Computed values

* polar orthorhombic (Pca21) Hf0.25Zr0.75O2 with Ga on 6.25% of the cation sites and compensating vacancies on 1.56% of the O sites, stress-free, one quasi-random Zr23Hf7Ga2O63 cell: DFT-HSE06 (remark: not checked against measurements) computed bandgap (counting any defect levels) 5.19 eV
* oxygen vacancy (V_O) in the vicinity of the Si4O5N2/Si(001) interface, 4.8 Å from interface 2 in a-Si4O5N2, coordinated by 2 Si: TASK (remark: one site in one model; shallow levels aren't counted) stable charge q for E_V ≤ E_F ≤ E_C of Si 0.00 e
* the reaction AlCl3* → AlCl2* + Cl* on Al/Co-terminated CoAl(110) precovered with 6.6 Cl per nm², 0.91 nm² cell: optB88-vdW//rev-vdW-DF2 (remark: the same calculation in rev-vdW-DF2 missed its lab check on clean surfaces' barriers; the saddle has no imaginary mode on a rigid slab; the layer rearranges into a higher form than its reference, and a lower one may exist; any barrier to entering the layer is left out) transition-state energy referenced to the vapour-phase reactant -0.30 eV
* surface-hydroxylated α-Al2O3(0001) with bridge-bonded OH at an areal density of 15.3 nm⁻², band of the wag of CH2 bonded to C and Ru (mixed with the bend of OH bonded to two Al; 2 modes per cell) at the reacting site after the step Ru(dmbd)(CO)3 → Ru(dmbd)(CO)2* + CO (dmbd = 2,3-dimethylbutadiene), slab model with a cell area of 1.4 nm²: DFT-PBEsol (remark: not checked against measurements; the product may have lower forms) I_IR per cell (E ⊥ surface) 8.6 km/mol
* amorphous In-Ga mixed oxide with a molar In-to-Ga ratio of 1:2, O atom (bonded to 1 In and 2 Ga at 1.83 to 2.17 Å), defect-free quenched configuration #7: HSE06 on r²SCAN geometries (remark: such values missed their lab check; a learned potential made the glass; the sign means little, as η is near 1) ¹⁷O quadrupolar coupling constant C_Q 5.17 MHz
* monoclinic zirconium oxide [P21/c], F_O–Mg_Zr complex, charge 0, spin 1/2, on the O site with 3 Zr at a mean 2.09 Å, about C1 symmetry, nucleus: Zr with 7 O at 2.05 to 2.25 Å, 2.25 Å from the atom with the most spin: DD-PBE0 on HSE06 geometries (remark: this charge is never the stable one; the isotropic part is numerically unsure by about 3 MHz; the isotropic part lacks core polarization) ⁹¹Zr isotropic hyperfine coupling constant 9.53 MHz
* α-quartz SiO2(0001), initially bare and closed by siloxane bridges, with 7.0 HF per nm² added, recoil ejection of H2O from the surface, H2O kicked as a whole along the outward surface normal, no covalent bonds to the surface, O 0.60 Å below the highest atom, 1.44 nm² cell, 0 K: HSE06 on r²SCAN geometries (remark: not checked against measurements) energy required to fully detach neutral H2O without re-optimisation of either fragment 0.71 eV
* wurtzite GaN [P63mc], Ge on Ga's site next to interstitial N, net spin 1 μB at charge +1 and 0 μB at charge 0: DFT-HSE06 (remark: such energies were too low in their lab check) vertical PL energy, conduction band electron captured by the defect at q = +1 0.61 eV, vertical excitation energy from the defect level to the CBM, initial charge state 0 2.21 eV, vertical PL energy, valence band hole captured by the defect at q = 0 1.00 eV, optical ionization energy (vertical) for hole detrapping from charge +1 2.60 eV